DFT results

Calculations on the vacancy-Cu pair (V_Zn–Cu_Zn) in wurtzite ZnO (charge +1, spin 2, about C1 symmetry, nucleus: Zn with 4 O at 1.94 to 2.01 Å, 4.55 Å from the atom with the most spin) with r2SCAN on HSE06 geometries (remark: the ground state is unsure; sensitive to the k-mesh) yield a quadrupole coupling eQVzz/h of ⁶⁷Zn of 13.9 MHz and a net spin on the atom (in its Voronoi cell) of 0.013 electrons.
With harmonic transition-state theory on rev-vdW-DF2, we obtain for Al(CH₃)Cl₂(a) → Al(CH₃)Cl(a) + Cl(a) on the Ru(0001) facet (remark: this method missed its lab check on barriers; a bond is so stretched that an adsorbate may be little more than its pieces; the path may not begin at the reactant's pose; no saddle, as the path falls straight to the products) a log10 of the forward rate constant in s⁻¹ (200 °C) of 10.7, a log10 of the forward rate constant in s⁻¹ (300 °C) of 11.0 and a log10 of the forward rate constant in s⁻¹ (400 °C) of 11.2.
Calculations on the reaction O-H* + MoO2Br2 → O-MoO2Br* + HBr on amorphous SiO₂ with 4.1 OH per 100 Å² of surface (1.45 nm² surface unit cell, gas-phase pressure of 10 Pa) with transition-state theory on ωB97M-V//r2SCAN+rVV10 (remark: r2SCAN+rVV10 missed its lab check on sticking probabilities; one patch of a glass that a learned potential made; the slab has a lower form) yield a log10 of the net rate per site in s⁻¹, ignoring competing reactions (150 °C) of -1.0, a log10 of the net rate per site in s⁻¹, ignoring competing reactions (250 °C) of -1.1, a log10 of the net rate per site in s⁻¹, ignoring competing reactions (350 °C) of -1.1 and a log10 of the net rate per site in s⁻¹, ignoring competing reactions (450 °C) of -1.1.
Calculations on a 3-atom Cu cluster on bare Si0.5Ge0.5(100), with buckled dimers (p(2×2)) (lowest-lying isomer found, unreacted with the support) with r2SCAN+rVV10 (remark: this method missed its lab check) yield a binding energy per atom against isolated adatoms (positive if bound) of 0.37 eV, an energy per atom relative to the bulk metal of 0.68 eV and a binding energy per atom against free atoms (positive if bound) of 3.45 eV.
Calculations on the aqueous etch step in which acid hydrolysis with H₃O⁺ breaks the Si-N bond of Si(NH₂)₂-NH in silicon nitride modeled as the ring cluster Si(NH₂)₂NH(SiH₂NH) (3 additional explicit water molecules, 1 M etchant, associative mechanism) with ωB97M-V/SMD//B3LYP-D4 (remark: this method missed its lab check; probably overstates the barrier, as another protonated group would leave first; ωB97M-V's Si-N barriers are far below those from measured etch rates) yield a Gibbs energy barrier at 25 °C (largest rise from the reactants or any minimum reached first) of 23.1 kJ/mol and a log10 of the Eyring rate per bond in s⁻¹ (25 °C, 1 mol/L of etchant) of 8.7.
With hybrid DFT (HSE06), we obtain for the Cu-N pair (Cuᵢ–N_O) in sapphire (Al₂O₃) (ground-state configuration in each charge state) (remark: the supercell may bias an open shell's anisotropy; not checked against measurements) a slope of the formation energy with tensile biaxial strain in the (001) plane (charge +1, Fermi level at the valence band top) of -72 meV/%, a slope of the formation energy with tensile strain under uniaxial stress along [100] (charge +1, Fermi level at the valence band top, minimum over orientations) of -46 meV/% and a slope of the formation energy with tensile strain under uniaxial stress along [100] (charge +1, Fermi level at the valence band top, maximum over orientations) of 1 meV/%.
With harmonic transition-state theory on RPBE//rev-vdW-DF2, we obtain for the reaction SiF3I* → SiF3* + I* on Si-terminated hexagonal MoSi2(10-11) (remark: the surface itself rearranges) a log10 of the backward rate constant in s⁻¹ (300 °C, per site at unit coverages) of 1.8.
With PBEsol on HSE06 geometries, we obtain for interstitial Ti (Tiᵢ) in c-Si (charge +1, spin 3/2, about Td symmetry, nucleus: Si with 4 Si at 2.33 to 2.36 Å, 4.8 Å from the atom with the most spin, mean of 4 alike) a net spin on the atom (in its Voronoi cell) of 0.017 electrons.
Calculations on Gd/Ta co-substituted Pca2₁ HfO₂ (Gd on 6.25% of cation sites, Ta on 6.25% of cation sites) (unstressed, disorder represented by a single Hf₂₈Gd₂Ta₂O₆₄ quasirandom cell) with DFT-LDA (remark: not checked against measurements) yield a mean optical permittivity of 5.21.
Calculations on a C atom (in C4H8O; bonded to 2 H and 2 C; one of 2 alike) of reacted butanal (turned into C4H9O2 (with OH from the slab, on Ti)) on (111)-oriented TiN with O on every N site of the next growth layer and H attached to one of every three such O atoms (coverage = 1.08/nm2) with r2SCAN on r2SCAN+rVV10 geometries (remark: an idealized termination; other products may be lower) yield a Bader charge of C (ground state) of 0.07 e and a range of the initial-state C 1s shifts over the like atoms (highest less lowest) of 0.24 eV.
With transition-state theory on r2SCAN+rVV10, we obtain for the reaction Si-H + NH3 → Si-NH2 + H2 of one molecule with one Si-H bond in hydrogenated a-SiC containing 42 atom % H (Si₄₀C₄₄H₆₀ supercell) (at one 1.49 Å bond picked as typical, with the attacked Si bonded to 1 H, 2 C and 1 Si, and the leaving H to 1 Si) (remark: not checked against measurements; the glass is a bond-switching model; no tunnelling or back reaction) a log10 of the prefactor in s⁻¹ (including the zero-point term, 900 °C) of 12.0.
With scalar-relativistic MP2, we obtain for a two-atom system of uncharged Mg and Rb in free space (lowest-energy state found, zero impact parameter, as a function of c.m. collision energy) (remark: not checked against measurements) a distance of closest approach (at 1000 eV) of 0.4883 Å and a distance of closest approach (at 3000 eV) of 0.3181 Å.
With transition-state theory on r2SCAN+rVV10, we obtain for (1-ethyl-1,4-cyclohexadiene)(ethylbenzene)ruthenium adsorbed on a full inhibitor layer of acetic acid (bound by AcOH + NH2* → C2H3O2* + NH3; 4.3 per nm²), less one molecule per cell, on amorphous Si₃N₄ surface with 4.3 NH₂ nm⁻² and 4.3 NH nm⁻² (1.16 nm² of surface per supercell) (remark: not checked against measurements; crowded by its periodic images; one patch of a glass that a learned potential made; the slab has a lower form; with estimated vibrations) a Arrhenius activation energy of molecular desorption (250 °C) of 0.91 eV, a log10 of the prefactor of molecular desorption in s⁻¹ (250 °C) of 19.1, a log10 of the rate constant of molecular desorption in s⁻¹ (150 °C) of 8.2, a log10 of the rate constant of molecular desorption in s⁻¹ (250 °C) of 10.3 and a log10 of the rate constant of molecular desorption in s⁻¹ (350 °C) of 11.7.
With hybrid DFT (HSE06), we obtain for O_i in amorphous InGaZnO₄ (at a site where it rests at charge 0 as a peroxide ion, with O bonded to In at 2.24 Å, In at 2.25 Å, In at 2.30 Å, and O bonded to Ga at 2.09 Å, Ga at 2.32 Å, Fermi level at the conduction band minimum, against ½O2) (remark: a learned potential made the glass; not checked against measurements, and a related check on crystals missed; a single hole may be bound too weakly; one site in one model) a formation energy (charge -1) of 0.20 eV.
With ωB97X-D3(BJ), we obtain for the gas-phase reaction Hf(CH3O)3Cp + Si(NH2)4 → Hf(CH3O)2(NH2)Cp + Si(NH2)3(OCH3) (second reactant: a molecular model of an amino group; surface modeled: silicon nitride) a Hf-O distance (reacting bond in the first reactant) of 1.94 Å, a Hf-O Mayer bond order (reacting bond in the first reactant) of 1.02, a Hirshfeld charge on the Hf in the first reactant of 0.73 e, a Si-N distance (reacting bond in the second reactant) of 1.72 Å, a Si-N Mayer bond order (reacting bond in the second reactant) of 1.18 and a Hirshfeld charge on the Si in the second reactant of 0.46 e.
With a collision-limit estimate on ωB97M-V//PBE0-D3(BJ), we obtain for the gas-phase reaction MoCl(OH)4 → Mo(OH)4 + Cl (remark: not checked against measurements) a log10 of an upper bound on the high-pressure rate constant in s⁻¹ (200 °C) of -16.6, a log10 of an upper bound on the high-pressure rate constant in s⁻¹ (300 °C) of -10.6 and a log10 of an upper bound on the high-pressure rate constant in s⁻¹ (400 °C) of -6.5.